Calculated properties

NbVMo (I4mm); r2SCAN; free-carrier plasma energy without interband screening: 6.46 eV; smallest principal value of unscreened ħω_p: 5.40 eV; lowest plasmon frequency: 11.26 eV; negative of the ratio of the real to the imaginary part of the permittivity at 633 nm: 0.12; solar absorptance of an opaque sample: 32 %; T_lum (film thickness 10 nm): 14 %
Cs2CdSn (#63); r2SCAN; density of states effective mass for electrons: 0.53 m0; effective density of states at the conduction band edge at 300 K: 9.8e+18 per cm³; gap to the next-higher conduction band: 0.50 eV; m_h: 1.4 m0; density-of-states mass m_d* for holes: 1.4 m0; effective valence band density of states (300 K): 4e+19 per cm³
Ni4RhPt5 (#123); r2SCAN; magnetic moment on the rhodium atom: 0.96 Bohr magnetons
Cu5In (#65); r2SCAN; mean interband ε″ (800–2500 nm): 9.1